First-principles data

With PBEsol, we obtain for a neutral Ta monovacancy in TaNi₆Zn (#123) (supercell size: 32 atoms, reference: pure elements) a formation energy of 4.38 eV. Calculations on a neutral interstitial H atom in GaAl₆As₇ (#119) (supercell size: 28 atoms, reference: pure elements) with PBEsol+D3(BJ) (remark: doubtful: it includes the strain energy of another functional's geometry) yield a formation energy of 1.49 eV. Calculations on a neutral In antisite on the Sc site (12-fold site) in Sc₅InAl₂ (#140) (supercell size: 32 atoms, reference: pure elements) with MS-B86bl (remark: doubtful: it includes the strain energy of another functional's geometry) yield a formation energy of 0.32 eV. Calculations on neutral interstitial Rh in HfRh₃Ge₂ (#194) (supercell size: 36 atoms, reference: pure elements) with HSE06 (remark: doubtful: it includes the strain energy of another functional's geometry) yield a formation energy of 1.49 eV. With MACE-MPA-0 (machine-learned potential), we obtain for neutral interstitial Rb in RbScTe₂ (#194) (supercell size: 32 atoms, reference: pure elements) a formation energy of 1.57 eV. Calculations on a neutral Hg monovacancy (next to 1 S, 1 Se and 2 Te) in ordered HgS₀.₂₅Se₀.₅Te₀.₂₅ (#1) (supercell size: 32 atoms, reference: pure elements) with vdW-DF2 (remark: doubtful: it includes the strain energy of another functional's geometry) yield a formation energy of -0.19 eV. Calculations on a neutral Ir-on-Ni antisite in Hf5IrNi2 (Fmmm) (32-atom cell, from the pure elements) with r2SCAN yield a formation energy of -1.09 eV. Calculations on a neutral C monovacancy (next to 6 Hf) in ordered Hf₁.₅Ti₀.₅CN (#123) (supercell size: 32 atoms, reference: pure elements) with TM (remark: doubtful: it includes the strain energy of another functional's geometry) yield a formation energy of 2.03 eV. With vdW-DF2, we obtain for a neutral Al monovacancy (next to 6 Al and 6 Nb) in Nb₂MoAlC₂ (#156) (supercell size: 48 atoms, reference: pure elements) (remark: doubtful: it includes the strain energy of another functional's geometry) a formation energy of 2.04 eV. Calculations on a neutral N monovacancy (site 4 of 4) in SrMg₃SnN₄ (#8) (supercell size: 27 atoms, reference: pure elements) with SevenNet-0 (machine-learned potential) yield a formation energy of 2.09 eV. Calculations on a neutral Bi antisite on the La site (next to 2 Bi, 8 La and 2 Sn) in La₆SnBi (#123) (supercell size: 32 atoms, reference: pure elements) with LDA (remark: doubtful: it includes the strain energy of another functional's geometry) yield a formation energy of -0.79 eV. With HSE06, we obtain for a neutral Sr monovacancy in SrSe₂ (#15) (24-site supercell, μ_Se at the Se-rich limit) (remark: doubtful: it includes the strain energy of another functional's geometry) a formation energy of 2.39 eV.